DFT results

Crystal  Space group  System  observed  Functional  Remark  Result
Ge4 Ti1 V1  F222  -  -  hybrid DFT (HSE06)  -  density of states within about 0.2 eV of the Fermi energy 0.300 states/eV per atom; Voigt–Reuss–Hill shear modulus 101.6 GPa; Young's modulus E in the Hill approximation 245.4 GPa; ν_VRH 0.208; polycrystalline P-wave velocity 6.171 km/s; polycrystalline transverse sound velocity 3.747 km/s
VAu3Cu2  P4/mmm  -  -  DFT (r2SCAN)  not the ground state; doubtful  density of states within about 0.2 eV of the Fermi energy 0.620 states/eV per atom; Drude plasma energy ħω_p averaged over directions 5.568 eV; Drude plasma frequency for light polarized in the basal plane 6.096 eV; ħω_p,c 4.324 eV; bulk resistivity × MFP, directional mean 9.360 10⁻¹⁶ Ω m²; in-plane ρλ product 7.853 10⁻¹⁶ Ω m²
Ti2MoPd3Ge3  Amm2  -  -  DFT-LDA  -  density of states within about 0.2 eV of the Fermi energy 0.747 states/eV per atom
N4 Ta3 Ti3  P4mm  lattice parameters set to Ta3W3N4 values  -  DFT-LDA  -  density of states within about 0.2 eV of the Fermi energy 0.479 states/eV per atom
WSi2  Fddd  -  -  AM05  -  density of states within about 0.2 eV of the Fermi energy 0.299 states/eV per atom
L12-ordered CrPt3  -  (110) biaxial strain, ε = +2.25%  unstrained CrPt3 (Pm-3m): ordered moment 2.22 μB (for Cr, 300 K, ordered alloy)  DFT (r2SCAN)  -  density of states within about 0.2 eV of the Fermi energy 1.277 states/eV per atom; average band velocity magnitude at EF 3.067 10⁵ m/s; degree of spin polarisation around EF 49.17 %; maximum local spin moment 3.239 Bohr magnetons; strain energy Es 17.71 meV atom⁻¹; average in-plane normal stress (+ tensile, − compressive) 8.441 GPa
Al1 Ni2 Si1  Fm-3m  lattice parameters set to Ru2AlSi values  -  DFT (PBEsol)  -  density of states within about 0.2 eV of the Fermi energy 0.354 states/eV per atom; average band velocity magnitude at EF 7.053 10⁵ m/s; maximum local spin moment 0.000 Bohr magnetons
Cu1 Zn3  I4/mmm  lattice parameters set to Au3Cu values  -  DFT (PBEsol)  -  density of states within about 0.2 eV of the Fermi energy 0.345 states/eV per atom; average band velocity magnitude at EF 10.45 10⁵ m/s
Al1 La1 Ni1 Zn1  R3m  -  -  r2SCAN+rVV10  -  density of states within about 0.2 eV of the Fermi energy 0.768 states/eV per atom; average band velocity magnitude at EF 3.199 10⁵ m/s; Drude plasma energy ħω_p averaged over directions 3.924 eV; Drude plasma frequency for light polarized in the basal plane 4.302 eV; ħω_p,c 3.030 eV; bulk resistivity × MFP, directional mean 14.45 10⁻¹⁶ Ω m²
LaAg2Pt3  Cmmm  on the lattice of LaRh2Pt3  -  DFT (r2SCAN)  -  density of states within about 0.2 eV of the Fermi energy 0.399 states/eV per atom; Drude plasma energy ħω_p averaged over directions 4.861 eV; bulk resistivity × MFP, directional mean 14.62 10⁻¹⁶ Ω m²
Ga1 Pt2 Sr1 Ti1  I-4m2  -  -  DFT (PBEsol)  -  density of states within about 0.2 eV of the Fermi energy 0.992 states/eV per atom; Voigt–Reuss–Hill shear modulus 27.42 GPa; Young's modulus E in the Hill approximation 76.07 GPa; C11 123.9 GPa; C12 102.2 GPa; C13 97.52 GPa
C1 Si2  Imm2  -  -  hybrid DFT (HSE06)  -  density of states within about 0.2 eV of the Fermi energy 0.115 states/eV per atom
HfMo2SiC4  P3m1  -  -  DFT (r2SCAN)  -  density of states within about 0.2 eV of the Fermi energy 0.342 states/eV per atom
Co1 Hf1 Mn1 Ti1  P4mm  -  -  r2SCAN+rVV10  -  density of states within about 0.2 eV of the Fermi energy 0.430 states/eV per atom; average band velocity magnitude at EF 3.136 10⁵ m/s
Se1 Ti3  Cmcm  -  -  LDA (VWN)  -  density of states within about 0.2 eV of the Fermi energy 0.823 states/eV per atom
InAl3N2As2  P3m1  at 5 GPa  -  rev-vdW-DF2  -  density of states within about 0.2 eV of the Fermi energy 0.085 states/eV per atom